DFT results

alpha-quartz SiO2, O interstitial, charge -2, C1 symmetry, local vibrational mode: the only one, mainly a stretch of Si-O, in a phonon gap | DFT-r2SCAN (remark: may lie within the host's longitudinal optical band) | KE(defect O)/KE(mode) 0.47 | kinetic energy distribution (KED) fraction for one silicon atom 1.67 Å from the defect's oxygen 0.30 | squared amplitude of the normalized mass-weighted eigenvector on an O atom close to the defect 0.06 | kinetic energy distribution (KED) fraction for one silicon atom 1.75 Å from the defect's oxygen 0.03 | polar angle θ of the displacement relative to c (defect O) 9 °
amorphous multicomponent oxide with In, Ga and Zn cations in a mole ratio of 2:1:2, Zn atom (bonded to 4 O; 3.61 Å from the defect) at interstitial H (charge +1; as a hydroxyl; nearest metals Ga at 2.3 Å, Ga at 2.5 Å, Zn at 2.7 Å, Ga at 3.3 Å and In at 3.3 Å) | HSE06 on r2SCAN geometries (remark: such values missed their lab check; a learned potential made the glass; includes a lasting rearrangement of the glass) | ⁶⁷Zn C_Q 17.7 MHz
yttrium-doped wurtzite Al0.67Sc0.33N (16.7% of cation sites), (0001) film, -3% epitaxial strain, one Al24Sc16Y8N48 SQS supercell | DFT (LDA) (remark: the same calculation in r2SCAN+rVV10 missed its lab check) | square of the thickness-mode electromechanical coupling factor k_t 17.8 %
dissociation of adsorbed Nb(CO) into adsorbed Nb and adsorbed CO on the Si-terminated NbSi2(10-12) surface | optB88-vdW//rev-vdW-DF2 (remark: this method puts whole depositions too far uphill; the surface itself rearranges) | ΔE of reaction with adsorbates at infinite separation 0.51 eV
the third transition state in the aqueous cleavage of the In-As bond of In(OH)2(H2O)-AsH2 (a cluster model of InAs) by HF, 3 further explicit waters, etchant at 1 mol/L, a path on which the metal first binds the new group; at this point: In-As breaks | ωB97M-V/SMD//B3LYP-D4 | Wiberg bond index of the In–As bond to the leaving group 0.12 | central In atomic charge (IAO) 1.64 e | IAO charge on the leaving As 0.15 e
isolated system of one neutral technetium atom and one neutral platinum atom, pair potential normalized to the Coulomb repulsion of the bare nuclei, lowest electronic state obtained | scalar-relativistic r2SCAN (remark: not checked against measurements) | Coulomb screening factor for atoms 0.4 Å apart 0.0632 | Coulomb screening factor for atoms 0.45 Å apart 0.0494 | Coulomb screening factor for atoms 0.5 Å apart 0.0390 | Coulomb screening factor for atoms 0.6 Å apart 0.0254 | Coulomb screening factor for atoms 0.7 Å apart 0.0171 | Coulomb screening factor for atoms 0.8 Å apart 0.0114
Ni(CH2CHCH2)2 adsorbed on Si-terminated NiSi2(111) | detailed balance with unit sticking on RPBE//rev-vdW-DF2 (remark: the same calculation in rev-vdW-DF2 missed its lab check on binding energies) | log10 of the desorption rate constant in s⁻¹ at 200 °C 2.7 | log10 of the desorption rate constant in s⁻¹ at 300 °C 5.3 | log10 of the desorption rate constant in s⁻¹ at 400 °C 7.2
gaseous Ge(OMe)4, name: tetramethoxygermane | ωB97M-V//ωB97X-D3(BJ) (remark: not checked against measurements) | vertical ionisation energy (VIE) 10.39 eV | adiabatic ionization potential 9.50 eV | EA_ad 0.01 eV | vertical detachment energy of the anion 2.04 eV
a-HfO2 with an OH site density of 6.7 sites/nm², reaction O-H* + Hf(MeCp)2Me(OMe) → O-Hf(MeCp)2Me* + MeOH (Hf(MeCp)2Me(OMe) = methoxo(methyl)bis(methylcyclopentadienyl)hafnium) at a full inhibitor layer of aniline (bound by aniline + OH* → C6H6N* + H2O; 4.2 per nm²), less one molecule per cell,, 1.19 nm² supercell, gas pressure 10 Pa | transition-state theory on ωB97M-V//r2SCAN+rVV10 (remark: not checked against measurements; a surface atom is drawn up, over an unknown barrier; an unconfirmed saddle; one patch of a glass that a learned potential made; with estimated vibrations) | log10 of the net rate per site in s⁻¹ at 150 °C, ignoring competing reactions -17.1 | log10 of the net rate per site in s⁻¹ at 250 °C, ignoring competing reactions -14.6 | log10 of the net rate per site in s⁻¹ at 350 °C, ignoring competing reactions -12.9
HfO2 (Pca2₁) doped with Ce at 6.25% of the cation sublattice, film orientation (111), biaxial strain -1%, alloy model: one Hf30Ce2O64 SQS, domain state: single, tensor axes: 1 = long axis, 3 = P direction from the fluorite reference | r2SCAN+rVV10 | clamped-ion contribution to the piezoelectric constant e33 0.63 C/m2 | e33, ionic part -2.21 C/m2 | clamped-ion elastic constant C33 456 GPa
thermal ALD of Al3Ti on Al-terminated Al3Ti(110) from Ti(N(CH3)2)3Cp, then Al(C2H5)3, doses: 10 Pa for 2 s then 100 Pa for 10 s, with 5 s purges | a mean-field microkinetic model on optB88-vdW//rev-vdW-DF2 (worse than guessing on published processes) (remark: this model missed its lab check; the model has no sink for the precursor's carbon, so any that stays limits growth; saturation is unsure, as dense layers rebuild the surface; no growth of Al3Ti, with solid TiC favoured; that may be false, as this functional puts deposition too far uphill) | net Al gain per ALD cycle at a substrate temperature of 100 °C 0.00 atoms/nm² | net Ti gain per ALD cycle at a substrate temperature of 100 °C 0.00 atoms/nm² | net Al gain per ALD cycle at a substrate temperature of 300 °C 0.00 atoms/nm² | net Ti gain per ALD cycle at a substrate temperature of 300 °C 0.00 atoms/nm²
O-for-N substitution in a monoclinic HfO2(010) stack with TiN(001) electrodes on both sides, 6-fold Ti-coordinated site in the electrode, 4.2 Å from interface 2, 9.4×10¹³ cm⁻² | DFT-HSE06 (remark: one site in one model; not checked against measurements) | formation energy with E_F at the electrode Fermi level, relative to O2 and N2 molecules -1.59 eV